First-principles data

Calculations on Bi2MnTiO6 (R3) with r²SCAN yield an enthalpy of formation of -2.0 eV per atom. With r²SCAN, we obtain for Sc₃Zr₅N (P3m1) an enthalpy of formation of -0.4 eV per atom. With r²SCAN, we obtain for Cu₂Ag₆Zn₃Si₂ (P4/mmm) an enthalpy of formation of 0.0 eV per atom. With r²SCAN, we obtain for La3SbO3 (Pnma) an enthalpy of formation of -3.1 eV per atom. Calculations on Y₂Pd₂O₇ (Fd-3m) with r²SCAN yield an enthalpy of formation of -2.1 eV per atom. Calculations on Sc₂Si₂O₇ (P2₁/c) with r²SCAN yield an enthalpy of formation of -3.4 eV per atom. Calculations on PtAu₃H (P3m1) with r²SCAN yield an enthalpy of formation of 0.0 eV per atom. Calculations on AsTeBr (R3m) with HSE06+D3 yield an enthalpy of formation of -0.2 eV per atom. Calculations on ScGa₂Al (P4/mmm) with r²SCAN yield an enthalpy of formation of -0.5 eV per atom. Calculations on Zr3TiNb4O12N4 (P1) with HSE yield an enthalpy of formation of -2.6 eV per atom. With r2SCAN+rVV10, we obtain for NdAsSe (Amm2) an enthalpy of formation of -1.7 eV per atom. With r²SCAN, we obtain for Pd₂AgCd (I4/mmm) an enthalpy of formation of -0.3 eV per atom. Calculations on Ba₃Si₄P₆ (P2₁/m) with r²SCAN yield an enthalpy of formation of -0.8 eV per atom. With r²SCAN, we obtain for ordered inverse spinel MgGa₂O₄ (P4₁22) an enthalpy of formation of -2.4 eV per atom. With r2SCAN+rVV10, we obtain for NaYCd2Te4 (P-3m1) an enthalpy of formation of -1.0 eV per atom. With GGA-PBEsol, we obtain for La₂NiSe₂S₂ (I4/mmm) an enthalpy of formation of -1.6 eV per atom. Calculations on KTaSeS (P63mc) with r2SCAN+rVV10 yield an enthalpy of formation of -1.2 eV per atom. With r2SCAN+rVV10, we obtain for HgIn4P4S (R3m) an enthalpy of formation of -0.3 eV per atom. Calculations on LiMg2Ni4AlO8 (I4/mmm) with r2SCAN+U yield an enthalpy of formation of -2.1 eV per atom. With r²SCAN, we obtain for Al₈Si (I4/mmm) an enthalpy of formation of 0.1 eV per atom. With r2SCAN+U, we obtain for Ba₂Fe₂SiO₇ (Cmm2) an enthalpy of formation of -2.6 eV per atom. Calculations on Lu3GaN (Pm-3m) with r²SCAN yield an enthalpy of formation of -1.1 eV per atom. With r²SCAN, we obtain for Zn₈Si₁₈O₄₁(BO₃)₂ (P1) an enthalpy of formation of -2.7 eV per atom. Calculations on TiO₂-II with r2SCANh yield an enthalpy of formation of -3.4 eV per atom. When TiO2 (phase not stated) is measured, the formation enthalpy is -944.7 kJ/mol (298 K).